- clean Si(001)-2×1, strained by +1.5% in its plane, neutral Ge atom on Si's site, 2.44 nm² cell: r²SCAN+rVV10 mean length of the Ge atom's bonds to the host (in the top atomic layer) 2.47 Å, mean length of the Ge atom's bonds to the host (in the second atomic layer) 2.43 Å, mean length of the Ge atom's bonds to the host (in the third atomic layer (between the dimer rows)) 2.44 Å, mean length of the Ge atom's bonds to the host (in the third atomic layer (under a dimer row)) 2.42 Å, mean length of the Ge atom's bonds to the host (in the fourth atomic layer (between the dimer rows)) 2.43 Å, mean length of the Ge atom's bonds to the host (in the fourth atomic layer (under a dimer row)) 2.39 Å